DFT results

formula; symmetry; system; functional; remark; result
Fe3PtPd2Ni2; Amm2; +1% biaxial strain in the (010) plane, other dimensions held; PET-OMat-S (machine-learned potential); -; "E_strained − E_unstrained 2.967 meV per atom; mean in-plane stress (negative in compression) 3.550 GPa"
MgPb3S2SeTe; #107; uniaxial [110] strain of +1.6%; CHGNet 0.3.0 (machine-learned potential); -; "E_strained − E_unstrained 0.376 meV per atom; uniaxial stress σ (positive in tension) 0.262 GPa"
Sr3Sb2O8; #166; under biaxial strain of +2% in the (0001) plane; r2SCAN; -; "E_strained − E_unstrained 4.154 meV per atom; mean in-plane stress (negative in compression) 2.252 GPa"
Au8Zn2Al; #12; under biaxial strain of -3% in the (100) plane; r2SCAN; doubtful; E_strained − E_unstrained 9.567 meV per atom